Calculated properties

r²SCAN run on YZnSb (space group P63/mmc) finished: formation energy = -0.60 eV atom⁻¹
HSE run on TlTaO2I2 (space group P4/mmm) finished: computed E_g = 2.39 eV
the Bethe-Salpeter equation (on r²SCAN's bands) run on Rb2O2 (space group Immm) finished: Bethe-Salpeter binding energy E_b of the first singlet exciton = 1.471 eV, energy separation from S_1 to the first bright excitonic state = 168 meV, energy of the first non-dark singlet exciton relative to the lowest singlet = 0.000 meV, total oscillator strength of the first bright excitonic transition = 0.26 per nm³, oscillator strength f of the lowest-energy bright exciton, maximized over light polarization = 0.8 per nm³, energy of the lowest singlet exciton relative to the lowest triplet = 934.5 meV
r²SCAN run on rock salt ZrS finished: lowest plasma energy ħω_p over all polarisations = 9.05 eV, solar absorptance α_s (flat surface) = 11 %, T_vis (daylight, 200 nm thick film) = 0.0 %
r²SCAN run on NaMgSb (space group #129) finished: m_h* along the heaviest direction = 1.74 m0, VB1–VB2 splitting at the VBM = 0.44 eV, minimum interband spacing to the next-higher band over near-edge electron states = 0.00 eV, smallest energy separation to the next band among states near the valence band maximum = 0.00 eV, largest r²SCAN effective mass of either carrier type along any direction = 1.74 m0
HSE run on KAlBr₄ (space group #88) finished: computed E_g = 5.26 eV
r²SCAN run on Cs₄MgBr₆ (space group #167) finished: computed E_g = 4.62 eV
HSE run on TlSn₂I₅ (space group #140) finished: computed E_g^dir = 2.05 eV